{"formula": "WRe4OsC3", "sg": "P63mc", "xc": "the RPA on the bulk modulus (on r2SCAN's orbitals)", "bulk modulus by the RPA [GPa]": 402}